Calculated properties

tetragonal MnFe₂Pd (space group I4/mmm, No. 139); MACE-MPA-0 (machine-learned potential) (remark: not the ground state; doubtful: it relaxed to a cell whose proportions differ from the given one's by over 8%; without LO-TO splitting); top zone-centre optical mode 233 cm^-1